{"formula": "orthorhombic ScNiZn", "sg": "Cmcm", "xc": "DFT-r2SCAN", "absorptive part of the interband relative permittivity at 0.5 eV": 53, "absorptive part of the interband relative permittivity at 0.75 eV": 35, "absorptive part of the interband relative permittivity at 1 eV": 30, "absorptive part of the interband relative permittivity at 1.25 eV": 21, "absorptive part of the interband relative permittivity at 1.5 eV": 21, "absorptive part of the interband relative permittivity at 2 eV": 13}
{"formula": "monoclinic Rb2ScPu3O12", "sg": "C2", "xc": "DFT-r2SCAN", "total spin magnetization with SOC [μB per formula unit]": 4.73}